Computed values

An O atom (bonded to 2 In and 2 Zn; 3.19 Å from the defect) at an O vacancy (charge +2; the missing O was bonded to 2 Ga and 1 Zn; nearest metals Ga at 2.3 Å, Zn at 2.6 Å, Ga at 3.0 Å, Ga at 3.4 Å and Zn at 3.4 Å) in InGaZnO4 in the amorphous state was studied in LAK on r²SCAN geometries (remark: such values missed their lab check; a learned potential made the glass), where its quadrupole coupling C_Q of ¹⁷O equals 1.67 MHz.
Within HSE06 on r²SCAN geometries, an O atom (bonded to 2 Ga and 1 Zn; 3.02 Å from the defect) at an O vacancy holding two H (charge 0; as two H on metals; the missing O was bonded to 2 Ga and 1 Zn; nearest metals Ga at 1.9 Å, Ga at 2.0 Å, Zn at 2.2 Å, Ga at 3.1 Å and Ga at 3.2 Å) in a-In–Ga–Zn–O with cation ratio In:Ga:Zn = 1:3:2 (remark: such values missed their lab check; a learned potential made the glass) is found to have a quadrupole coupling C_Q of ¹⁷O of 4.43 MHz.
An O atom (bonded to 2 In and 2 Zn; 2.74 Å from the defect) at interstitial H (charge -1; as a hydroxyl; nearest metals Zn at 2.3 Å, Zn at 2.4 Å, In at 2.7 Å, In at 2.7 Å and In at 3.1 Å) in amorphous In-Ga-Zn oxide (In:Ga:Zn = 5:1:6) was studied in r2SCAN (remark: such values missed their lab check; a learned potential made the glass; metals trap two of the electrons, and in HSE06 such forms are almost never as stable as charge +1; includes a lasting rearrangement of the glass), where its quadrupole coupling C_Q of ¹⁷O equals -2.20 MHz and its field-gradient asymmetry η equals 0.44.
Within HSE06 on r²SCAN geometries, an O atom (bonded to 1 Ga and 3 Zn; 2.74 Å from the defect) at an O vacancy holding one H (charge +1; as H on metal; the missing O was bonded to 1 In and 2 Zn; nearest metals Zn at 1.8 Å, In at 2.0 Å, Zn at 2.8 Å, Zn at 2.9 Å and Zn at 3.0 Å) in a-In–Ga–Zn–O with cation ratio In:Ga:Zn = 1:1:2 (remark: such values missed their lab check; a learned potential made the glass) is found to have a quadrupole coupling C_Q of ¹⁷O of 2.98 MHz.
Within r2SCAN, an O atom (bonded to 2 Ga and 1 Zn at 1.88 to 1.96 Å) in non-crystalline Ga-Zn oxide of metal composition Ga:Zn = 1:1 (defect-free, quenched sample 1) (remark: such values missed their lab check; a learned potential made the glass) is found to have a quadrupole coupling C_Q of ¹⁷O of 4.23 MHz and a field-gradient asymmetry η of 0.35.
An O atom (bonded to 3 Ga at 1.81 to 1.97 Å) in amorphous Ga2O3 (defect-free, quenched sample 2) was studied in r²SCAN with semicore states (remark: such values missed their lab check; a learned potential made the glass), where its quadrupole coupling C_Q of ¹⁷O equals 5.35 MHz.
Within r2SCAN, an O atom (bonded to 2 In and 2 Zn at 1.95 to 2.52 Å) in amorphous In-Ga-Zn oxide (In:Ga:Zn = 4:2:3) (defect-free, quenched sample 4) (remark: such values missed their lab check; a learned potential made the glass) is found to have a quadrupole coupling C_Q of ¹⁷O of 2.54 MHz and a field-gradient asymmetry η of 0.58.
Within r2SCAN, an O atom (bonded to 3 In and 1 Zn; 3.92 Å from the defect) at interstitial H (charge +1; as a hydroxyl; nearest metals Zn at 2.3 Å, Zn at 2.5 Å, Zn at 2.5 Å, In at 2.6 Å and In at 2.7 Å) in amorphous In-Ga-Zn oxide (In:Ga:Zn = 3:1:2) (remark: such values missed their lab check; a learned potential made the glass) is found to have a quadrupole coupling C_Q of ¹⁷O of 2.29 MHz and a field-gradient asymmetry η of 0.49.
An O atom (bonded to 1 In, 1 Ga and 1 Zn; 3.53 Å from the defect) at an O vacancy holding one H (charge -1; as H on metal; the missing O was bonded to 1 In, 1 Ga and 1 Zn; nearest metals In at 2.2 Å, In at 2.6 Å, Ga at 3.3 Å, Zn at 3.6 Å and Ga at 3.8 Å) in amorphous In-Ga-Zn oxide (In:Ga:Zn = 2:1:1) was studied in r2SCAN (remark: such values missed their lab check; a learned potential made the glass; it may ionize in a larger cell; metals trap two of the electrons, and in HSE06 such forms are almost never as stable as charge +1; includes a lasting rearrangement of the glass), where its quadrupole coupling C_Q of ¹⁷O equals 4.28 MHz and its field-gradient asymmetry η equals 0.57.
An O atom (bonded to 1 In and 3 Zn; 3.33 Å from the defect) at an O vacancy (charge 0; the missing O was bonded to 3 In and 1 Zn; nearest metals Zn at 1.8 Å, In at 2.0 Å, In at 2.5 Å, In at 2.7 Å and Zn at 2.8 Å) in amorphous In-Zn oxide (In:Zn = 1:1) was studied in r2SCAN (remark: such values missed their lab check; a learned potential made the glass; the sign means little, as η is near 1), where its quadrupole coupling C_Q of ¹⁷O equals -1.55 MHz and its field-gradient asymmetry η equals 0.99.
An O atom (bonded to 3 Ga at 1.87 to 1.96 Å) in amorphous In-Ga-Zn oxide (In:Ga:Zn = 1:2:1) (defect-free, quenched sample 1) was studied in r²SCAN with semicore states (remark: such values missed their lab check; a learned potential made the glass), where its quadrupole coupling C_Q of ¹⁷O equals 4.34 MHz.